DFT results

compound & space group & case & functional & remark & result \\
\hline
AlTaO4 & P-4m2 & - & r2SCAN & doubtful: it includes the strain energy of another functional's geometry & E_f -2.96 eV per atom \\
PdPtI₄ & Pc, No. 7 & - & PBEsol & doubtful & mean electronic dielectric constant ε_∞ 15.63; isotropically averaged refractive index n(λ → ∞) 3.953 \\
Mo₄MnFeB₄ & P4/m, No. 83 & +1% biaxial strain in the (001) plane & PBEsol & - & volume per atom 10.4 Å3/atom \\
triclinic NiV₂O₆ & - & - & PBEsol0 & - & largest atomic spin magnetic moment 1.639 μB \\
Mn2PdCdSb2 & R3m & - & PBEsol & not the ground state & mass per unit volume 7.399 g cm⁻³; mean nearest-neighbour (NN) spacing 2.667 Å; a 4.456 Å; lattice parameter c 22.40 Å; avg. NN distance at the Pd site (8 neighbors) 2.677 Å \\
Co₂NiSi₆ & Cmmm, No. 65 & - & PET-OMat-S (machine-learned potential) & - & volume per atom 12.9 Å3/atom \\
CrSBr & - & two-dimensional crystal & PBEsol+U & - & magnetic moment 1.00 Bohr magnetons per atom \\
AgCoAl & I4mm & - & MACE-MPA-0 (machine-learned potential) & - & lowest ω_opt(Γ) (< 0 if imaginary) 105.4 1/cm \\